Calculated properties

According to r2SCAN, monoclinic AgAl2Te3I [Cm] has a formation energy of -0.56 eV per atom.
At the SevenNet-l3i5 (machine-learned potential) level, Be5Sc [P6/mmm] shows a formation energy of -0.23 eV per atom.
At the r2SCAN level, tetragonal WNbSi2 [P4mm] shows a formation energy of -0.29 eV per atom.
At the PET-OMat-S (machine-learned potential) level, rhombohedral Mg2RuGa3 [R-3m] shows a formation energy of -0.29 eV per atom.